Computed values

Calculations on Mn6Cd2CN (space group P4/mmm) with PW91 yield a theoretical band gap of 0.0 eV. Calculations on L10 CoPd with GGA-PBEsol yield a theoretical band gap of 0.0 eV. In the lab, Pd0.5Co0.5 (alloy) shows a band gap of 0 eV (metallic, no gap). Calculations on lonsdaleite (C) (space group P63/mmc) (+2% biaxial strain in the (0001) plane) with HSE06@PBE yield a theoretical band gap of 4.5 eV. Measurements on unstrained C (diamond II, Fd-3m) find a band gap of 5.47 eV. With PW91, we obtain for Ti2Mo2CN (space group Cmmm) a theoretical band gap of 0.0 eV. Calculations on Cd2V2O7 (space group C2/m) (ε_biax = -3.6% in the (001) plane) with rSCAN yield a theoretical band gap of 2.8 eV. With rSCAN, we obtain for ScRe2SiC (space group Cmcm) (on the lattice of YRe2SiC) a theoretical band gap of 0.0 eV. Calculations on Pb2AlNbO6 (space group P4/mmm) (ε_biax = +1.2% in the (110) plane) with LDA yield a theoretical band gap of 0.8 eV. With GGA-PBEsol, we obtain for Hf2ZrTiSi4 (space group Pm) a theoretical band gap of 0.0 eV. Calculations on an atomically thin sheet of Bi2ScSbSe2Te4 with HSE yield a theoretical band gap of 1.3 eV. Calculations on ordered PbHf0.5Ti0.5O3 (space group P4mm) with rev-vdW-DF2 yield a theoretical band gap of 2.5 eV. Calculations on a sheet of NbSSe (+0.75% uniaxial strain in its plane, at right angles to a shortest lattice vector) with r²SCAN yield a theoretical band gap of 0.0 eV. Calculations on AlBN2 (space group P-3m1) with HSE yield a theoretical band gap of 3.4 eV.